DFT results

* alpha-quartz SiO2 (P3221), Ir on Si's site, charge 0, spin 3/2, about C1 symmetry, nucleus: O with 2 Si at 1.61 Å, 3.57 Å from the atom with the most spin: DFT-HSE06 Fermi contact hyperfine coupling a_iso of ¹⁷O -1.74 MHz, uniaxial hyperfine constant b of the oxygen-17 nucleus (A∥ = a + 2b) -0.39 MHz, CQ(¹⁷O) -5.66 MHz, asymmetry of the EFG tensor 0.06, net spin within the atom's Voronoi cell 0.004 electrons, spin-up minus spin-down s occupation in the atom's PAW sphere 0.001 electrons
* amorphous form of InGaZnO4, O atom (bonded to 1 In, 1 Ga and 2 Zn; 3.46 Å from the defect) at an O vacancy (charge 0; the missing O was bonded to 1 In, 1 Ga and 1 Zn; nearest metals In at 1.4 Å, Ga at 1.6 Å, Zn at 2.3 Å, Zn at 2.8 Å and Zn at 3.0 Å): DFT-r2SCAN (remark: not checked against measurements; a learned potential made the glass; with the core hole its sign may differ) O 1s binding energy shift in the initial-state approximation, relative to the O mean in the pristine film 0.58 eV, initial-state O 1s core-level shift (CLS) from the same atom's binding energy in the pristine structure 0.01 eV
* initially bare monoclinic HfO2(-111), after adsorbing 10.7 HCl per nm², 1.31 nm² cell: r2SCAN+rVV10 (remark: a rebuilt layer, which a real surface needn't reach) initial mean Bader charge of surface Hf later bonded to 1 added Cl 2.69 e, mean net atomic charge (Bader) after modification, surface Hf with 1 added Cl neighbors 2.70 e, pre-modification average Hf–O back-bond distance (bonds that remain unbroken) at surface Hf sites that bind 1 added Cl 2.160 Å, mean d(Hf–O) of intact back bonds, post-modification, surface Hf with 1 added Cl 2.132 Å
* bare Mo(110), reaction MoO2Cl2 → MoO2Cl* + Cl* at a full inhibitor layer of butanoic acid (bound by nPrCOOH → C4H7O* + O* + ½ H2; 3.9 per nm²), less one molecule per cell,, 1.54 nm² cell: rev-vdW-DF2//r2SCAN+rVV10 (remark: not checked against measurements) ΔE_rxn (separated reactants → adsorbed products) -2.01 eV